Simulation summary

At the HSE06 level, an In vacancy in the interfacial region between Al2O3 and the As-terminated In0.5Ga0.5As(001) substrate (8.4 Å toward the In0.5Ga0.5As interior from interface 2, at the lower, As-terminated (001) face of In0.5Ga0.5As against Al2O3, 4 As neighbour shell) (remark: one site in one model; a metastable level; the defect moves or rebonds away from this site; not converged with the cell's size; a broken-symmetry spin state; this method missed its lab check) shows a transition level above valence band of In0.5Ga0.5As (+1/-1) of 0.46 eV.
At the HSE06 level, an In-vacancy defect near the interface of pseudomorphically strained In0.5Ga0.5As on InP(001) (8.1 Å from interface 1 on the In0.5Ga0.5As side, site with 4 As neighbors) (remark: one site in one model; a metastable level; this method missed its lab check) shows a transition level above valence band of In0.5Ga0.5As (-1/-2) of 0.35 eV, a transition level below conduction band of In0.5Ga0.5As (-1/-2) of 0.17 eV, a transition level above valence band of InP (-1/-2) of 0.81 eV and a transition level below conduction band of InP (-1/-2) of 0.51 eV.